We ran r2SCAN+rVV10 on rock-salt MgSe (space group Fm-3m) and found that its mean atomic volume is 20.3 Å³/atom.
We ran r2SCAN meta-GGA on SnV16S24 (space group P-1) and found that its mean atomic volume is 18.1 Å³/atom.